First-principles data

With DFT (r2SCAN), we obtain for the neutral point defect Ga(i) in TaZn2Ga4 intermetallic (space group I4/mmm, tetragonal) (28 atoms per supercell) a largest host-atom relaxation distance of 0.123 angstrom.
Calculations on CrOF3 (space group P4_1, tetragonal) with r2SCAN+rVV10 yield a maximum spin magnetic moment on a single atom of 0.929 μ_B.
With DFT-PBEsol, we obtain for a (10-10)-oriented surface of La6GaSn2 intermetallic (space group P-62m, hexagonal) (slab thickness = 7.1 Å) an electronic DOS in a window of about ±0.2 eV centered on the Fermi energy of 1.394 states/eV per atom.
With DFT-PBEsol, we obtain for Ga6P2As3Sb (space group Cm) a calculated minimum direct energy gap of 0.283 eV.
Calculations on CuInHfO4 (space group Pmc21) with hybrid DFT (HSE06) yield an electronic DOS in a window of about ±0.4 eV centered on the Fermi energy of 0.118 states/eV per atom.
With PET-OMat-S (machine-learned potential), we obtain for the point defect Pt(Pd) in BaPd2Al9 intermetallic (space group P6/mmm, hexagonal) (on 1 of 4 sublattice sites) a substitution energy E_sub of -0.73 eV.
With DFT-PBEsol, we obtain for Lu3TeSe2H3 (space group R32, rhombohedral) a m_e* of 0.23 m₀.
With r2SCAN-L, we obtain for the point defect W(V) in HfVGa intermetallic (space group Imma, orthorhombic) (on 1 of 12 sublattice sites) (remark: doubtful: it includes the strain energy of another functional's geometry) a substitution energy E_sub of 0.20 eV.
Calculations on Sn4Ge6S2Te5Se3 (space group Pm, monoclinic) with DFT (r2SCAN) (remark: doubtful: so small a gap may close between the k-points) yield a strong-absorption edge at α = 10 × 10⁴ cm⁻¹ of 0.859 eV, a spectral reflectance at 589 nm of 67.19 %, a real part of the complex refractive index at 589 nm of 4.590, an extinction coefficient k at 589 nm of 4.972, a real part of the complex refractive index at 193 nm of 1.241 and an extinction coefficient k at 193 nm of 1.897.
With hybrid DFT (HSE06), we obtain for a (100)-oriented surface of Pd4Au5 intermetallic (space group I4/mmm, tetragonal) (slab thickness = 8.5 Å) a WF of 5.05 eV.
With r2SCAN+D3(BJ), we obtain for α-SnO (space group P4/nmm, tetragonal) a unit cell dimension a of 3.800 angstrom and a lattice parameter c of 4.769 angstrom. Measurements on it find a = 3.796 Å (litharge type (B10)).
Calculations on the neutral point defect H(i) in cubic perovskite CsFeF3 (35 atoms per supercell) with HISS yield a net spin magnetization integrated over the cell of 29 μ_B and a maximum spin magnetic moment on a single atom of 3.637 μ_B.
With HISS, we obtain for a (11-20)-oriented surface of KInSbH (space group R3m, rhombohedral) (slab thickness = 11.3 Å) a calculated band gap of 1.91 eV.
Calculations on the point defect Mn(Ti) in magnesium titanium oxide (MgTi2O4) (space group I4_1/amd, tetragonal) (on 1 of 8 sublattice sites) with DFT-PBEsol (remark: doubtful) yield a substitution energy E_sub of 2.89 eV.
Calculations on vanadium gallium germanide (V4GaGe) (space group P4/mmm, tetragonal) with DFT-PBEsol yield a B_0 of 184 GPa.
With OFR2, we obtain for TiMoReS6 (space group Cm) an electronic DOS in a window of about ±0.2 eV centered on the Fermi energy of 0.184 states/eV per atom.
With DFT (r2SCAN), we obtain for the (010) surface of AuAsTe (space group Cm) (4.0 Å film) an electronic DOS in a window of about ±0.2 eV centered on the Fermi energy of 0.433 states/eV per atom.
Calculations on a (010)-oriented surface of LaYPd2In4 intermetallic (space group Amm2, orthorhombic) (slab thickness = 6.8 Å) with DFT (r2SCAN) yield a WF of 3.84 eV.
Calculations on a (100)-oriented surface of magnesium gallium arsenide (MgGaAs) (space group C2, monoclinic) (slab thickness = 14.8 Å) with MACE-MPA-0 (machine-learned potential) (remark: doubtful) yield a surface energy of 0.41 J/m2.
Calculations on a neutral Ge-on-Sb antisite in Au2GeSb (space group R-3m) (28-atom cell, from the pure elements) with PET-MAD-S 1.6 (machine-learned potential) yield a formation enthalpy of 0.32 eV.
Calculations on a (010)-oriented surface of zirconium tantalum carbide (ZrTaC2) (space group C2/m, monoclinic) (slab thickness = 4.8 Å) with BLYP yield an electronic DOS in a window of about ±0.2 eV centered on the Fermi energy of 0.457 states/eV per atom.
With DFT-PBEsol, we obtain for a (11-20)-oriented surface of indium gallium aluminum antimonide (InGaAl3Sb5) (space group R3m, rhombohedral) (slab thickness = 4.4 Å) a calculated band gap of 1.28 eV.
Calculations on the neutral point defect Va(In) (site 1 of 2) in ordered In0.75Ga0.25N (space group P-4m2, tetragonal) (vs. pure elements, 32 atoms/cell) with GAM (remark: doubtful: it includes the strain energy of another functional's geometry) yield a formation enthalpy of 4.92 eV.
Calculations on a (110) surface slab of HfTa2Mn3 intermetallic (approximately 9 Å thick, with Re on the outermost Mn sites) with EV93 yield an electronic DOS in a window of about ±0.2 eV centered on the Fermi energy of 0.857 states/eV per atom.
With DFT (r2SCAN), we obtain for the neutral point defect B(i) in Pt3CuAl6 intermetallic (space group P3m1, trigonal) (vs. pure elements, 40 atoms/cell) a formation enthalpy of 2.56 eV.
Calculations on Ba2ScPd4Sb3 (space group C222) with OFR2 yield an electronic DOS in a window of about ±0.4 eV centered on the Fermi energy of 0.566 states/eV per atom.
With PBEsol+DMFT, we obtain for Ca substituting for Ni in Ni2SiO4 (space group Fd-3m) (1 in 16) a highest long-lived on-site d-electron moment in the paramagnetic (PM) phase of 1.881 μ_B and a largest instantaneous d-shell magnetic moment of 1.912 μ_B.
Calculations on silver cobalt gallium fluoride (AgCo2GaF8) (space group Cmmm, orthorhombic) with vdW-DF2 (remark: not the ground state) yield a maximum spin magnetic moment on a single atom of 2.638 μ_B.
Calculations on Sc2NS (space group P63/mmc) with hybrid DFT (HSE06) yield an electronic DOS in a window of about ±0.2 eV centered on the Fermi energy of 0.330 states/eV per atom.
Calculations on ZrO2 (space group Pbcn) with SCAN (remark: doubtful: it includes the strain energy of another functional's geometry) yield a formation energy per atom of -3.81 eV/atom. When ZrO2 (baddeleyite, P21/c) is measured, the formation enthalpy is -258.2 kcal/mol.
With DFT (r2SCAN), we obtain for the point defect F(O) in Sr3AlO4H (space group I4/mcm, tetragonal) (on 1 of 16 sublattice sites) a unit cell dimension a of 6.780 angstrom, a lattice parameter c of 11.22 angstrom, an avg. dopant–NN distance of 1.805 angstrom and a change in cell volume per atom of 1.742 %.
With DFT-PBEsol, we obtain for a (11-20)-oriented surface of lanthanum nickel copper oxide (La2NiCuO6) (space group R-3, rhombohedral) (slab thickness = 8.2 Å) a surface energy of 1.13 J/m2.